First-principles data

InBaSb (001) [Pnma], d<sub>slab</sub> = 9.9 Å | DFT (r2SCAN) | surface energy: 0.5 J/m2
Sn<sub>3</sub>AuSb (001) [P2<sub>1</sub>/c], d<sub>slab</sub> = 12.0 Å | DFT (r2SCAN) (remark: doubtful: it includes the strain energy of another functional's geometry) | surface energy: 0.4 J/m2
Fe4Co4PtNi [Amm2], (010) surface, 7.2 Å film | PET-OMat-S (machine-learned potential) | surface energy: 2.4 J/m2
PdSrSb (11-20) [P6<sub>3</sub>/mmc], d<sub>slab</sub> = 6.7 Å | HISS (remark: doubtful: it includes the strain energy of another functional's geometry) | surface energy: 0.9 J/m2
Y3Ni2CuAl3 [P-62m], (10-10) surface, 18.1 Å film | vdW-DF3-opt2 (remark: doubtful: it includes the strain energy of another functional's geometry) | surface energy: 1.7 J/m2
KCN [Pmmn], (001) surface, 21.1 Å film | N12-SX (remark: doubtful: it includes the strain energy of another functional's geometry) | surface energy: 0.3 J/m2
Bi<sub>2</sub>CdBa<sub>2</sub> (100) [Cmc2<sub>1</sub>], d<sub>slab</sub> = 7.5 Å | MACE-MPA-0 (machine-learned potential) | surface energy: 0.5 J/m2
V<sub>2</sub>Al<sub>2</sub>O<sub>7</sub> (001) [C2/c], d<sub>slab</sub> = 14.5 Å | MACE-MPA-0 (machine-learned potential) | surface energy: 0.8 J/m2
CoFe<sub>4</sub>Mn (11-20) [P3m1], d<sub>slab</sub> = 3.6 Å | SevenNet-0 (machine-learned potential) | surface energy: 2.2 J/m2
WHf<sub>3</sub>C<sub>4</sub> (010) [C2/m], d<sub>slab</sub> = 8.0 Å | r2SCAN+SOC (remark: doubtful: it includes the strain energy of another functional's geometry) | surface energy: 3.3 J/m2
Pd<sub>3</sub>Ti<sub>5</sub> (110) [P4/mmm], d<sub>slab</sub> = 6.1 Å | SevenNet-0 (machine-learned potential) | surface energy: 1.6 J/m2
D019 Ti3Sn [P63/mmc], (10-11) surface, 10.3 Å film | DFT (r2SCAN) | surface energy: 2.0 J/m2
InRuO<sub>4</sub> (001) [P2/c], d<sub>slab</sub> = 10.4 Å | DFT (PBEsol) (remark: not the ground state; doubtful) | surface energy: 1.2 J/m2
Al<sub>2</sub>GaIn<sub>2</sub>As<sub>5</sub> (010) [Imm2], d<sub>slab</sub> = 8.3 Å | r2SCAN+D4 | surface energy: 0.8 J/m2
K2AgCoH6 [P-3m1], (11-20) surface, 8.4 Å film | optB88-vdW (remark: doubtful: it includes the strain energy of another functional's geometry) | surface energy: 0.5 J/m2
Sc3InN4 [Pmmn], (010) surface, 11.3 Å film | hybrid DFT (HSE06) (remark: doubtful: it includes the strain energy of another functional's geometry) | surface energy: 1.2 J/m2
RuTaPb<sub>2</sub>O<sub>6</sub> (11-20) [R-3], d<sub>slab</sub> = 11.3 Å | DFT (PBEsol) | surface energy: 1.3 J/m2
BaRhPdSb2 [P4/nmm], (100) surface, 4.7 Å film | DFT (PBEsol) | surface energy: 0.7 J/m2
In<sub>2</sub>Cu<sub>3</sub>Pd<sub>4</sub> (001) [C2/m], d<sub>slab</sub> = 15.9 Å | DFT (r2SCAN) | surface energy: 1.5 J/m2
MgAg3 [P63/mmc], (0001) surface, 4.7 Å film | PET-OMat-S (machine-learned potential) | surface energy: 0.8 J/m2
RbGeSbBr<sub>6</sub> (11-20) [P312], d<sub>slab</sub> = 10.8 Å | rev-vdW-DF2 (remark: doubtful: it includes the strain energy of another functional's geometry) | surface energy: 0.2 J/m2
BiIn<sub>2</sub>NiPd (11-20) [P3m1], d<sub>slab</sub> = 4.5 Å | HSE03 (remark: doubtful: it includes the strain energy of another functional's geometry) | surface energy: 0.6 J/m2
HfS<sub>2</sub> (001) [Fd-3m], d<sub>slab</sub> = 5.1 Å | DFT (PBEsol) | surface energy: 0.6 J/m2
ScPd2Ga [P63/mmc], (10-10) surface, 11.1 Å film | optB88-vdW (remark: doubtful: it includes the strain energy of another functional's geometry) | surface energy: 1.8 J/m2
Fe<sub>3</sub>N<sub>2</sub> (001) [Pnma], d<sub>slab</sub> = 22.0 Å | SevenNet-l3i5 (machine-learned potential) | surface energy: 1.4 J/m2
Fe<sub>5</sub>Ge (11-20) [P-3m1], d<sub>slab</sub> = 6.0 Å | DFT (PBEsol) | surface energy: 2.4 J/m2
In<sub>2</sub>PAs (010) [Cm], d<sub>slab</sub> = 10.6 Å | DFT (r2SCAN) | surface energy: 0.6 J/m2
2H-Au (11-20), d<sub>slab</sub> = 4.3 Å | hybrid DFT (HSE06) (remark: doubtful: it includes the strain energy of another functional's geometry) | surface energy: 1.0 J/m2; vs experiment: Au (Fm-3m): mean surface energy 1.41 J/m² (near melting point)
CuPdHf<sub>4</sub> (110) [P4/mmm], d<sub>slab</sub> = 4.5 Å | r2SCAN+D3(BJ)-ATM | surface energy: 2.1 J/m2
AlScO<sub>3</sub> perovskite (100) [Pnma], d<sub>slab</sub> = 5.2 Å | mBEEF (remark: doubtful: it includes the strain energy of another functional's geometry) | surface energy: 1.6 J/m2
MoNb<sub>7</sub> (100) [I4/mmm], d<sub>slab</sub> = 6.9 Å | hybrid DFT (HSE06) (remark: doubtful: it includes the strain energy of another functional's geometry) | surface energy: 2.4 J/m2
In<sub>5</sub>Rh<sub>2</sub> (110) [C2/m], d<sub>slab</sub> = 11.1 Å | DFT (r2SCAN) | surface energy: 1.1 J/m2